SrPd4In [F-43m], neutral Pd-on-In antisite, 24-atom cell, from the pure elements / hybrid DFT (HSE06) (remark: doubtful: it includes the strain energy of another functional's geometry) / defect formation energy: 1.4 eV
rhombohedral ordered Ba0.25Ca0.75Al2 [R3m, #160], neutral antisite barium on the calcium sublattice (BaCa) (next to 12 Al, 3 Ba and 1 Ca), relative to the pure elements, supercell of 48 atoms / DFT-PBEsol / defect formation energy: 0.2 eV
monoclinic ordered In0.625Ga0.375P0.5As0.5 [Cm, #8], neutral antisite gallium on the indium sublattice (GaIn) (site 2 of 5), relative to the pure elements, supercell of 32 atoms / DFT (LDA) (remark: doubtful: it includes the strain energy of another functional's geometry) / defect formation energy: -0.1 eV
orthorhombic lithium manganese(II) phosphate (LiMnPO4) [Cmcm, #63], neutral phosphorus vacancy (VP), relative to the pure elements, supercell of 28 atoms / hybrid DFT (HSE06) (remark: not the ground state; doubtful: it includes the strain energy of another functional's geometry) / defect formation energy: 11.3 eV
tetragonal AuRu2Sc3 [P4/mmm, #123], neutral scandium vacancy (VSc) (13-fold site), relative to the pure elements, supercell of 24 atoms / DFT (r2SCAN) (remark: doubtful) / defect formation energy: 3.7 eV
orthorhombic ordered ZrI0.5Br2.5 [Amm2, #38], neutral iodine vacancy (VI), relative to the pure elements, supercell of 32 atoms / DFT (LDA) (remark: doubtful: it includes the strain energy of another functional's geometry) / defect formation energy: 3.7 eV
monoclinic CaSb2O4 [C2/m, #12], neutral oxygen vacancy (VO) (site 4 of 4), relative to the pure elements, supercell of 28 atoms / SevenNet-l3i5+D3(BJ) (machine-learned potential) / defect formation energy: 4.0 eV
rhombohedral Ge6C [R3m, #160], neutral germanium vacancy (VGe) (site 8 of 12), 42-atom supercell, C-rich conditions / TM (remark: doubtful: it includes the strain energy of another functional's geometry) / defect formation energy: 2.2 eV
BaMgGe [P213], neutral Mg interstitial, 24-atom cell, from the pure elements / hybrid DFT (HSE06) (remark: doubtful: it includes the strain energy of another functional's geometry) / defect formation energy: 2.3 eV
orthorhombic MoTiW2S8 [Pmm2, #25], neutral sulfur vacancy (VS) (next to 1 Mo and 2 W), relative to the pure elements, supercell of 24 atoms / PET-MAD-S 1.6 (machine-learned potential) (remark: doubtful: it includes the strain energy of another functional's geometry) / defect formation energy: 3.5 eV
tetragonal PdPtCoV [I-4m2, #119], neutral cobalt vacancy (Vac_{Co}), relative to the pure elements, supercell of 32 atoms / DFT (r2SCAN) (remark: doubtful) / defect formation energy: 1.4 eV
SrZn3Ga [I4mm], neutral Zn vacancy (5-fold site), 25-atom cell, from the pure elements / hybrid DFT (HSE06) (remark: doubtful: it includes the strain energy of another functional's geometry) / defect formation energy: 0.9 eV
triclinic Ta2ThO7 [P-1, #2], neutral oxygen vacancy (VO) (site 7 of 7), relative to the pure elements, supercell of 40 atoms / hybrid DFT (HSE06) (remark: doubtful: it includes the strain energy of another functional's geometry) / defect formation energy: 5.5 eV
monoclinic Zn6S5Se [Pm, #6], neutral native sulfur interstitial (S_{i}), relative to the pure elements, supercell of 24 atoms / DFT-PBEsol / defect formation energy: 2.4 eV
rhombohedral ordered Sr2NBr0.5I0.5 [R-3m, #166], neutral native strontium interstitial (Sr_{i}), relative to the pure elements, supercell of 32 atoms / DFT-PBEsol / defect formation energy: 4.7 eV
orthorhombic Mo3TiTe8 [Pmm2, #25], neutral antisite titanium on the molybdenum sublattice (TiMo) (site 2 of 3), relative to the pure elements, supercell of 24 atoms / rVV10 / defect formation energy: -0.6 eV
rhombohedral GaZnPdSr [R3m, #160], neutral antisite palladium on the gallium sublattice (PdGa), relative to the pure elements, supercell of 32 atoms / vdW-DF2 (remark: doubtful: it includes the strain energy of another functional's geometry) / defect formation energy: -0.5 eV
ZrNbCu2Si4 [P4mm], neutral Si-on-Cu antisite, 32-atom cell, from the pure elements / hybrid DFT (HSE06) (remark: doubtful: it includes the strain energy of another functional's geometry) / defect formation energy: 1.1 eV
tetragonal Ti2HfC3 [I4/mmm, #139], neutral carbon vacancy (VC) (next to 4 Hf and 2 Ti), relative to the pure elements, supercell of 30 atoms / r2SCAN+D3(BJ)+SOC / defect formation energy: 1.2 eV
cubic AlCu4Hf [F-43m, #216], neutral antisite hafnium on the copper sublattice (HfCu), relative to the pure elements, supercell of 48 atoms / hybrid DFT (HSE06) (remark: doubtful: it includes the strain energy of another functional's geometry) / defect formation energy: 2.2 eV
rock-salt lanthanum monoantimonide [Fm-3m, #225], neutral antimony vacancy (VSb), 32-atom supercell, Sb-rich conditions / DFT-PBEsol / defect formation energy: 3.1 eV
ceria (cerium(IV) oxide), neutral cerium vacancy (VCe), 48-atom supercell, O-rich conditions / hybrid DFT (HSE06) (remark: doubtful: it includes the strain energy of another functional's geometry) / defect formation energy: 8.6 eV
tetragonal Pt3Nb [I4/mmm, #139], neutral niobium vacancy (VNb), 36-atom supercell, Pt-rich conditions / r2SCAN+SOC (remark: doubtful: it includes the strain energy of another functional's geometry) / defect formation energy: 0.7 eV
AuAsO3 [C2/m], neutral Au-on-As antisite, 30-atom cell, from the pure elements / r2SCAN+D3(BJ) / defect formation energy: 5.0 eV